SrLaMgRuO₆ in No. 7
functional: r2SCAN
rms displacement along one axis at 298 K (Sr): 0.080 Å
rms displacement along one axis at 298 K (La): 0.077 Å
rms displacement along one axis at 298 K (Mg): 0.068 Å
rms displacement along one axis at 298 K (Ru): 0.054 Å
rms displacement along one axis at 298 K (O): 0.085 Å

B1 baria
functional: r2SCAN
rms displacement along one axis at 298 K (Ba): 0.098 Å
rms displacement along one axis at 298 K (O): 0.119 Å

cubic Sr<sub>6</sub>Mg<sub>23</sub> in Fm-3m
functional: r2SCAN
rms displacement along one axis at 298 K (Sr): 0.125 Å
rms displacement along one axis at 298 K (Mg): 0.125 Å

trigonal InSiTe<sub>3</sub> in P-31m
functional: r²SCAN+rVV10
rms displacement along one axis at 298 K (In): 0.137 Å
rms displacement along one axis at 298 K (Si): 0.115 Å
rms displacement along one axis at 298 K (Te): 0.121 Å

hexagonal SmNiIn in P-62m
functional: r2SCAN
rms displacement along one axis at 298 K (Sm): 0.093 Å
rms displacement along one axis at 298 K (Ni): 0.103 Å
rms displacement along one axis at 298 K (In): 0.092 Å

monoclinic dilithium sulfate
functional: r2SCAN
rms displacement along one axis at 298 K (Li): 0.124 Å
rms displacement along one axis at 298 K (S): 0.094 Å
rms displacement along one axis at 298 K (O): 0.123 Å

Zr5Ga3 in P63/mcm
functional: r2SCAN
rms displacement along one axis at 298 K (Zr): 0.079 Å
rms displacement along one axis at 298 K (Ga): 0.085 Å

ScGa2AlO6 in C2/c
functional: r2SCAN
rms displacement along one axis at 298 K (Sc): 0.067 Å
rms displacement along one axis at 298 K (Ga): 0.063 Å
rms displacement along one axis at 298 K (Al): 0.064 Å
rms displacement along one axis at 298 K (O): 0.071 Å

LaAsO4 in I41/a
functional: r2SCAN
rms displacement along one axis at 298 K (La): 0.072 Å
rms displacement along one axis at 298 K (As): 0.065 Å
rms displacement along one axis at 298 K (O): 0.090 Å

modified pyrochlore RbFe<sub>2</sub>F<sub>6</sub>
functional: r²SCAN+U
rms displacement along one axis at 298 K (Rb): 0.164 Å
rms displacement along one axis at 298 K (Fe): 0.093 Å
rms displacement along one axis at 298 K (F): 0.130 Å

Sr4SbAsO in I4mm
functional: r²SCAN+rVV10
rms displacement along one axis at 298 K (Sr): 0.110 Å
rms displacement along one axis at 298 K (Sb): 0.095 Å
rms displacement along one axis at 298 K (As): 0.100 Å
rms displacement along one axis at 298 K (O): 0.098 Å

Chevrel-phase YMo<sub>6</sub>S<sub>8</sub>
functional: r2SCAN
rms displacement along one axis at 298 K (Y): 0.236 Å
rms displacement along one axis at 298 K (Mo): 0.063 Å
rms displacement along one axis at 298 K (S): 0.079 Å

triclinic AgCo<sub>2</sub>F<sub>6</sub> in P-1
functional: r²SCAN+U
rms displacement along one axis at 298 K (Ag): 0.094 Å
rms displacement along one axis at 298 K (Co): 0.099 Å
rms displacement along one axis at 298 K (F): 0.124 Å

rhombohedral Ba<sub>3</sub>Pb<sub>2</sub>Cl<sub>10</sub> in R-3m
functional: r²SCAN+rVV10
rms displacement along one axis at 298 K (Ba): 0.116 Å
rms displacement along one axis at 298 K (Pb): 0.171 Å
rms displacement along one axis at 298 K (Cl): 0.131 Å

orthorhombic SrAg<sub>6</sub>O<sub>4</sub> in Pnna
functional: r2SCAN
rms displacement along one axis at 298 K (Ag): 0.138 Å
rms displacement along one axis at 298 K (Sr): 0.106 Å
rms displacement along one axis at 298 K (O): 0.129 Å

monoclinic Ba<sub>2</sub>SrCaTe<sub>4</sub> in P2/m
functional: r²SCAN+rVV10
rms displacement along one axis at 298 K (Ba): 0.110 Å
rms displacement along one axis at 298 K (Sr): 0.109 Å
rms displacement along one axis at 298 K (Ca): 0.119 Å
rms displacement along one axis at 298 K (Te): 0.109 Å

ZnSn(BO3)2 in R-3
functional: r2SCAN
rms displacement along one axis at 298 K (Zn): 0.076 Å
rms displacement along one axis at 298 K (Sn): 0.057 Å
rms displacement along one axis at 298 K (B): 0.067 Å
rms displacement along one axis at 298 K (O): 0.073 Å

Ti3AlC4 in Pm-3m
functional: r2SCAN
rms displacement along one axis at 298 K (Ti): 0.053 Å
rms displacement along one axis at 298 K (Al): 0.068 Å
rms displacement along one axis at 298 K (C): 0.059 Å

Ba2ZnSi2S7 in C2/c
functional: r²SCAN+rVV10
rms displacement along one axis at 298 K (Ba): 0.116 Å
rms displacement along one axis at 298 K (Zn): 0.108 Å
rms displacement along one axis at 298 K (Si): 0.095 Å
rms displacement along one axis at 298 K (S): 0.111 Å

tetragonal Cs<sub>2</sub>HgPdCl<sub>6</sub> in I4/mmm
functional: r²SCAN+rVV10
rms displacement along one axis at 298 K (Cs): 0.171 Å
rms displacement along one axis at 298 K (Hg): 0.130 Å
rms displacement along one axis at 298 K (Pd): 0.115 Å
rms displacement along one axis at 298 K (Cl): 0.173 Å

tetragonal La<sub>2</sub>RhIn<sub>8</sub> in P4/mmm
functional: r2SCAN
rms displacement along one axis at 298 K (La): 0.078 Å
rms displacement along one axis at 298 K (Rh): 0.083 Å
rms displacement along one axis at 298 K (In): 0.107 Å

TlZr2(PO4)3 in R-3c
functional: r2SCAN
rms displacement along one axis at 298 K (Tl): 0.202 Å
rms displacement along one axis at 298 K (Zr): 0.066 Å
rms displacement along one axis at 298 K (P): 0.073 Å
rms displacement along one axis at 298 K (O): 0.117 Å

rhombohedral Y<sub>6</sub>WO<sub>12</sub> in R-3
functional: r2SCAN
rms displacement along one axis at 298 K (Y): 0.067 Å
rms displacement along one axis at 298 K (W): 0.056 Å
rms displacement along one axis at 298 K (O): 0.079 Å

cubic Li<sub>2</sub>RhIn in F-43m
functional: r2SCAN
rms displacement along one axis at 298 K (Li): 0.132 Å
rms displacement along one axis at 298 K (Rh): 0.099 Å
rms displacement along one axis at 298 K (In): 0.101 Å